{"compound": "ordered Hg0.6Zn0.4Te(100) slab", "space_group": "C2, No. 5", "system": "10.0 Å thin film", "method": "r2SCAN", "conduction band minimum below the vacuum level [eV]": 4.0}
{"compound": "Y2AgNi3Ge4", "space_group": "C222, No. 21", "system": "zinc at the germanium position (site 2 of 3), substitution level 1/12", "method": "PBEsol", "density of states N(E) averaged over approximately EF ± 0.4 eV [states/eV per atom]": 0.496}